crystal & space group & theory & remark & result \\
\hline
titania & P3_121 & PET-OMat-S (machine-learned potential) & - & second-order elastic constant C11 92.70 GPa; second-order elastic constant C12 55.80 GPa; second-order elastic constant C13 66.68 GPa; second-order elastic constant C33 102.5 GPa; second-order elastic constant C44 -8.67 GPa \\
Co3Cu2 & P-3m1 & SevenNet-0 (machine-learned potential) & - & second-order elastic constant C11 163.2 GPa; second-order elastic constant C12 201.4 GPa; second-order elastic constant C13 93.49 GPa; second-order elastic constant C33 321.1 GPa; second-order elastic constant C44 -15.02 GPa \\
CuTi & P-6m2 & MACE-MPA-0 (machine-learned potential) & - & second-order elastic constant C11 128.9 GPa; second-order elastic constant C12 153.9 GPa; second-order elastic constant C13 86.08 GPa; second-order elastic constant C33 188.0 GPa; second-order elastic constant C44 23.05 GPa \\
CaMgOS & R3m & MACE-MPA-0 (machine-learned potential) & - & second-order elastic constant C11 53.84 GPa; second-order elastic constant C12 140.5 GPa; second-order elastic constant C13 49.73 GPa; second-order elastic constant C33 159.2 GPa; second-order elastic constant C44 30.34 GPa \\
NiSi2Ta & P4/mmm & MACE-MPA-0 (machine-learned potential) & - & second-order elastic constant C11 201.2 GPa; second-order elastic constant C12 205.7 GPa; second-order elastic constant C13 163.2 GPa; second-order elastic constant C33 288.8 GPa; second-order elastic constant C44 79.05 GPa \\
Ag2GeZn & Fm-3m & SevenNet-l3i5 (machine-learned potential) & - & second-order elastic constant C11 71.16 GPa; second-order elastic constant C12 83.62 GPa; second-order elastic constant C44 1.34 GPa \\
rocksalt vanadium monocarbide & Fm-3m & CHGNet 0.3.0 (machine-learned potential) & - & second-order elastic constant C11 247.2 GPa; second-order elastic constant C12 294.9 GPa; second-order elastic constant C44 36.79 GPa \\
MoNi & P-6m2 & EAM (force field) & doubtful: the cell is unstable against strain in DFT & second-order elastic constant C11 93.13 GPa; second-order elastic constant C12 100.9 GPa; second-order elastic constant C13 49.18 GPa; second-order elastic constant C33 207.3 GPa; second-order elastic constant C44 29.56 GPa \\
MgRu & P4/mmm & PET-OMAD-S (machine-learned potential) & doubtful: the cell is unstable against strain in DFT & second-order elastic constant C11 152.9 GPa; second-order elastic constant C12 214.4 GPa; second-order elastic constant C13 90.62 GPa; second-order elastic constant C33 223.0 GPa; second-order elastic constant C44 72.51 GPa \\
AsKO4Tl2 & I-42m & DFT (r2SCAN) & doubtful: the cell is unstable against strain in DFT & second-order elastic constant C11 68.31 GPa; second-order elastic constant C12 40.23 GPa; second-order elastic constant C13 24.51 GPa; second-order elastic constant C33 52.90 GPa; second-order elastic constant C44 -1.29 GPa \\
GaPt2W & Fm-3m & DFT-PBEsol & doubtful: the cell is unstable against strain in DFT & second-order elastic constant C11 178.9 GPa; second-order elastic constant C12 281.6 GPa; second-order elastic constant C44 27.91 GPa \\
rocksalt vanadium monohydride & Fm-3m & DFT-PBE & doubtful: the cell is unstable against strain in DFT & second-order elastic constant C11 171.9 GPa; second-order elastic constant C12 212.5 GPa; second-order elastic constant C44 -35.22 GPa \\
MgS2Sn & P4mm & rev-vdW-DF2 & doubtful: the cell is unstable against strain in DFT & second-order elastic constant C11 11.83 GPa; second-order elastic constant C12 142.8 GPa; second-order elastic constant C13 4.74 GPa; second-order elastic constant C33 24.03 GPa; second-order elastic constant C44 0.94 GPa \\
Au3CsO2 & P-3m1 & MACE-MPA-0 (machine-learned potential) & doubtful: it relaxed to a cell whose proportions differ from the given one's by over 8% & second-order elastic constant C11 24.42 GPa; second-order elastic constant C12 13.34 GPa; second-order elastic constant C13 5.51 GPa; second-order elastic constant C33 14.92 GPa; second-order elastic constant C44 0.52 GPa \\
Na4O4Ru & I4/m & SevenNet-0 (machine-learned potential) & - & second-order elastic constant C11 17.47 GPa; second-order elastic constant C12 38.64 GPa; second-order elastic constant C13 37.02 GPa; second-order elastic constant C33 91.19 GPa; second-order elastic constant C44 17.41 GPa \\
face-centered cubic niobium metal & - & LAK & doubtful: the cell is unstable against strain in DFT & second-order elastic constant C11 31.04 GPa; second-order elastic constant C12 216.9 GPa; second-order elastic constant C44 4.20 GPa \\
Na4Zn2CS2 & P4/mmm & PET-OMat-S (machine-learned potential) & doubtful: the cell is unstable against strain in DFT & second-order elastic constant C11 54.89 GPa; second-order elastic constant C12 32.42 GPa; second-order elastic constant C13 8.35 GPa; second-order elastic constant C33 58.24 GPa; second-order elastic constant C44 10.60 GPa \\
IrRu & Pm-3m & r2SCAN+rVV10 & doubtful: the cell is unstable against strain in DFT & second-order elastic constant C11 127.5 GPa; second-order elastic constant C12 350.4 GPa; second-order elastic constant C44 177.3 GPa \\
hafnium dioxide & P4_2/nmc & MACE-MPA-0 (machine-learned potential) & - & second-order elastic constant C11 351.7 GPa; second-order elastic constant C12 242.3 GPa; second-order elastic constant C13 42.92 GPa; second-order elastic constant C33 264.2 GPa; second-order elastic constant C44 -9.80 GPa \\
BiClF2La2 & P4mm & DFT-PBE & doubtful: the cell is unstable against strain in DFT & second-order elastic constant C11 85.18 GPa; second-order elastic constant C12 24.65 GPa; second-order elastic constant C13 46.90 GPa; second-order elastic constant C33 73.93 GPa; second-order elastic constant C44 -30.32 GPa \\
TiNi2Au & Fm-3m & MACE-MPA-0 (machine-learned potential) & doubtful: the cell is unstable against strain in DFT & second-order elastic constant C11 145.0 GPa; second-order elastic constant C12 178.5 GPa; second-order elastic constant C44 66.84 GPa \\
Au2Ni2In & P3m1 & PET-OMat-S (machine-learned potential) & - & second-order elastic constant C11 127.8 GPa; second-order elastic constant C12 113.3 GPa; second-order elastic constant C13 88.04 GPa; second-order elastic constant C33 150.1 GPa; second-order elastic constant C44 -9.46 GPa \\
ordered Ca0.25Ba0.75O2 & R-3 & SevenNet-l3i5 (machine-learned potential) & - & second-order elastic constant C11 73.94 GPa; second-order elastic constant C12 78.08 GPa; second-order elastic constant C13 45.94 GPa; second-order elastic constant C33 90.52 GPa; second-order elastic constant C44 -20.89 GPa \\
tungsten & Fm-3m & DFT-PBE & doubtful: the cell is unstable against strain in DFT & second-order elastic constant C11 58.15 GPa; second-order elastic constant C12 399.5 GPa; second-order elastic constant C44 -149.5 GPa \\
BiHg2 & P6/mmm & PET-OMAD-S (machine-learned potential) & doubtful: it relaxed to a cell whose proportions differ from the given one's by over 8% & second-order elastic constant C11 58.57 GPa; second-order elastic constant C12 64.77 GPa; second-order elastic constant C13 44.70 GPa; second-order elastic constant C33 69.85 GPa; second-order elastic constant C44 -4.21 GPa \\
Na2SeO & P-6m2 & SevenNet-0 (machine-learned potential) & - & second-order elastic constant C11 24.11 GPa; second-order elastic constant C12 57.31 GPa; second-order elastic constant C13 16.88 GPa; second-order elastic constant C33 49.83 GPa; second-order elastic constant C44 10.18 GPa \\
strontium disilicide & I4/mmm & MACE-MPA-0 (machine-learned potential) & - & second-order elastic constant C11 51.66 GPa; second-order elastic constant C12 27.88 GPa; second-order elastic constant C13 3.52 GPa; second-order elastic constant C33 142.7 GPa; second-order elastic constant C44 -6.95 GPa \\
ScV & R-3m & MACE-MPA-0 (machine-learned potential) & - & second-order elastic constant C11 110.7 GPa; second-order elastic constant C12 71.70 GPa; second-order elastic constant C13 63.15 GPa; second-order elastic constant C33 188.6 GPa; second-order elastic constant C44 24.83 GPa \\
ClLiNTa & P-6m2 & PET-OMat-S (machine-learned potential) & - & second-order elastic constant C11 253.5 GPa; second-order elastic constant C12 121.3 GPa; second-order elastic constant C13 9.75 GPa; second-order elastic constant C33 109.7 GPa; second-order elastic constant C44 -10.86 GPa \\
GeTi & F-43m & PET-OMat-S (machine-learned potential) & doubtful: the cell is unstable against strain in DFT & second-order elastic constant C11 55.49 GPa; second-order elastic constant C12 62.21 GPa; second-order elastic constant C44 -8.95 GPa \\
LaSi2 & P4132 & DFT-PBEsol & doubtful: the cell is unstable against strain in DFT & second-order elastic constant C11 -71.81 GPa; second-order elastic constant C12 164.4 GPa; second-order elastic constant C44 25.28 GPa \\
BiGeHgSb & R3m & PET-OMAD-S (machine-learned potential) & - & second-order elastic constant C11 37.75 GPa; second-order elastic constant C12 42.34 GPa; second-order elastic constant C13 39.55 GPa; second-order elastic constant C33 57.20 GPa; second-order elastic constant C44 11.35 GPa \\